Computed values

When rhombohedral Ru₂Co₃Ni₂ (R3m, #160) is calculated with r²SCAN, the formation enthalpy is 0.17 eV/atom.
We ran r²SCAN on tetragonal AuCu₈ (I4/mmm, #139) and found that its formation enthalpy is -0.01 eV/atom.
We ran N12 on Ti4GeSi (P4/mcc) (remark: doubtful: it includes the strain energy of another functional's geometry) and found that its formation enthalpy is -0.79 eV/atom.
We ran r²SCAN-L on Hf2TiS2Se4 (C2/m) (remark: doubtful: it includes the strain energy of another functional's geometry) and found that its formation enthalpy is -1.49 eV/atom.
We ran PET-OMAD-S (machine-learned potential) on monoclinic CsVCl₆ (C2/m, #12) and found that its formation enthalpy is -1.31 eV/atom.
When tetragonal Sr₂PdAg₃Sb₄ (P-4m2, #115) is calculated with optB88-vdW (remark: doubtful: it includes the strain energy of another functional's geometry), the formation enthalpy is -0.49 eV/atom.
When tetragonal Ni₅PtAl₂ (I4/mmm, #139) is calculated with PET-OMat-S (machine-learned potential), the formation enthalpy is -0.49 eV/atom.
When Mg2CoBr6 (P-31m) is calculated with r²SCAN+rVV10, the formation enthalpy is -1.55 eV/atom.
We ran mBEEF on Rb2WClI2Br3 (Fmm2) and found that its formation enthalpy is -1.12 eV/atom.
We ran r²SCAN+SOC on Pt7Ag2 (P-31m) (remark: doubtful: it includes the strain energy of another functional's geometry) and found that its formation enthalpy is 0.01 eV/atom.
We ran AM05 on GaAl3Sb2As2 (Amm2) and found that its formation enthalpy is -0.23 eV/atom.
We ran HSE06 on cubic MgScNiCu (F-43m, #216) (remark: doubtful: it includes the strain energy of another functional's geometry) and found that its formation enthalpy is -0.26 eV/atom.
When hexagonal Sr₂CoCuP₂ (P-6m2, #187) is calculated with MACE-MPA-0 (machine-learned potential), the formation enthalpy is -0.74 eV/atom.
We ran SevenNet-l3i5 (machine-learned potential) on CuSn2GaO4 (C2/m) and found that its formation enthalpy is -1.23 eV/atom.
We ran PBEsol on Hg3TeSe2 (Pm) and found that its formation enthalpy is -0.15 eV/atom.
When orthorhombic Li₂ZrO₃ (lithium zirconate) (Cmmm, #65) is calculated with SevenNet-0+D3(BJ) (machine-learned potential), the formation enthalpy is -2.79 eV/atom. When Li2ZrO3 (C2/c) is measured, the formation enthalpy is -1760.2 kJ/mol (298.15 K).
When LaCu2P2 (I4/mmm) is calculated with LDA (remark: doubtful: it includes the strain energy of another functional's geometry), the formation enthalpy is -0.77 eV/atom.
We ran WC on monoclinic AgTeSe₄ (P2/c, #13) (remark: doubtful: it includes the strain energy of another functional's geometry) and found that its formation enthalpy is 0.10 eV/atom.
When Zr2Ni3Sn2 (R3m) is calculated with PET-OMat-S (machine-learned potential), the formation enthalpy is -0.56 eV/atom.
We ran HSE06 on Mn2Fe5Co (I4mm) (remark: doubtful: it includes the strain energy of another functional's geometry) and found that its formation enthalpy is 0.33 eV/atom.
When cubic Au₄InSb (F-43m, #216) is calculated with PET-MAD-S 1.6 (machine-learned potential), the formation enthalpy is 0.06 eV/atom.
When orthorhombic Ni₃Al (trinickel aluminide) (Pmmn, #59) is calculated with WC (remark: doubtful: it includes the strain energy of another functional's geometry), the formation enthalpy is -0.40 eV/atom. When Ni3Al (Pm-3m) is measured, the formation enthalpy is -150.8 kJ/mol (298 K).
We ran r²SCAN on cubic CrMnRuAs (F-43m, #216) and found that its formation enthalpy is 0.00 eV/atom.
We ran LDA on rhombohedral BaSiF₆ (barium hexafluorosilicate) (R-3m, #166) (remark: doubtful: it includes the strain energy of another functional's geometry) and found that its formation enthalpy is -3.88 eV/atom. Experimentally, it has a formation enthalpy of -2894 kJ/mol (298 K).
We ran HSE06 on orthorhombic Sr₃Hf₂O₇ (Ccce, #68) (remark: doubtful: it includes the strain energy of another functional's geometry) and found that its formation enthalpy is -3.42 eV/atom.
When Ba2PdS (Imma) is calculated with HSE06, the formation enthalpy is -1.40 eV/atom.
We ran HSE06 on hexagonal V₄AuC₂S (P-6m2, #187) (remark: doubtful: it includes the strain energy of another functional's geometry) and found that its formation enthalpy is -0.66 eV/atom.
When triclinic Au₂N₄TeSe (P1, #1) is calculated with HSE06+D3(BJ), the formation enthalpy is 0.06 eV/atom.
We ran SevenNet-0 (machine-learned potential) on tetragonal TaMoRu₅Co (I4mm, #107) and found that its formation enthalpy is -0.10 eV/atom.
We ran BEEF-vdW on monoclinic Cu₂CdGeSSe₃ (Cm, #8) (remark: doubtful: it includes the strain energy of another functional's geometry) and found that its formation enthalpy is -0.35 eV/atom.
When tetragonal HfAlC₂ (P4/mmm, #123) is calculated with PBEsol, the formation enthalpy is -0.07 eV/atom.
We ran PBEsol on tetragonal In₄GaP₅ (I-4, #82) and found that its formation enthalpy is -0.24 eV/atom.